Calculated properties

trigonal TiPt2S2Se4 (space group P3m1), at 0.5 GPa
functional: LDA
density of states within about 0.2 eV of the Fermi level: 0.287 states/eV per atom